First-principles data

Task: estimate the ωB97X-D3(BJ) result for gaseous SiH(CH2CH3)2(CH3).
Answer: electric dipole magnitude 0.62 D

Task: estimate the rev-vdW-DF2 result for gaseous Lu(diglyme)(hfac)3 (from the crystal with space group Pna21, 4 formula units per primitive cell, hypothetical packing copied from the Tb analogue).
Answer: magnitude of the molecular dipole 8.02 D and ⟨Lu–O⟩ 2.360 Å

Task: estimate the ωB97M-V without VV10//ωB97X-D3(BJ) result for gaseous SbH2(NiPr2) (name: (diisopropylamido)dihydridoantimony).
Answer: permanent dipole moment (PDM) 0.74 D

Q: What does rev-vdW-DF2 give for gaseous Y(phen)(acac)3 (from the crystal with space group P21/c, 4 formula units per primitive cell, hypothetical packing copied from the Er analogue)?
A: The magnitude of the molecular dipole is 6.27 D, the ⟨Y–O⟩ is 2.312 Å and the ⟨Y–N⟩ is 2.583 Å.

Task: estimate the ωB97X-D3(BJ) result for gaseous WH2CpBr.
Answer: electric dipole magnitude 3.13 D

Q: What does rev-vdW-DF2 give for gaseous Ga2(C6H15OSi)4H2 (C6H15OSi has SMILES CC(C)(C)[Si](C)(C)[O-]) (from the crystal with space group Pbcn, 4 formula units per primitive cell, hypothetical packing copied from the Al analogue)?
A: The magnitude of the molecular dipole is 1.63 D and the ⟨Ga–O⟩ is 1.896 Å.

Q: What does rev-vdW-DF2 give for gaseous Cr(C7H5F3)(CO)3 (C7H5F3 has SMILES FC(F)(F)c1ccccc1) (from the crystal with space group P21/c, 4 formula units per primitive cell) (remark: a free molecule wasn't fully relaxed)?
A: The magnitude of the molecular dipole is 5.42 D and the ⟨Cr–C⟩ is 2.079 Å.

Q: What does ωB97X-D3(BJ) give for gaseous WCl4I2?
A: The electric dipole magnitude is 0.00 D.

Q: What does rev-vdW-DF2 give for gaseous Ti(C15H27N2)(C7H7) (C15H27N2 has SMILES CC(C)(C)c1nc(C(C)(C)C)c(C(C)(C)C)[n-]1, C7H7 has SMILES C1=CC=C[CH-]C=C1) (from the crystal with space group P21/c, 4 formula units per primitive cell, hypothetical packing copied from the Zr analogue)?
A: The magnitude of the molecular dipole is 1.89 D, the ⟨Ti–N⟩ is 2.280 Å and the ⟨Ti–C⟩ is 2.250 Å.

Q: What does ωB97X-D3(BJ) give for gaseous GeH3CH2CHCH2?
A: The electric dipole magnitude is 0.48 D.

Q: What does rev-vdW-DF2 give for gaseous Mg(C13H19N2)2 (C13H19N2 has SMILES CC(C)N=c1cccccc1[N-]C(C)C) (from the crystal with space group P21/c, 4 formula units per primitive cell)?
A: The magnitude of the molecular dipole is 0.31 D and the ⟨Mg–N⟩ is 2.049 Å.

Task: estimate the ωB97X-D3(BJ) result for gaseous NiF2.
Answer: electric dipole magnitude 0.00 D